monoclinic K2ScSbTe3S [#6] (under uniaxial strain of -2.4% in the [001] direction) was studied in r2SCAN, where its longest distance from Sb to its first shell of neighbours equals 3.208 Å and its mean transverse strain equals 0.616 %.

Within MACE-MPA-0 (machine-learned potential), monoclinic Ni2Cu3Al2 [#12] is found to have an energy of formation of -0.31 eV/atom.

Within MACE-MPA-0 (machine-learned potential), trigonal HfNbSi2C4 [#156] (under biaxial strain of -0.75% in the (0001) plane) is found to have a lowest optical phonon at the zone centre (negative if imaginary) of 39.56 cm⁻¹.

Within r2SCAN, tetragonal Ta3IrNi2 [#123] is found to have a density of states within about 0.4 eV of the Fermi level of 0.882 states/eV per atom and a highest zone-centre vibration of the computed cell of 214.3 cm⁻¹.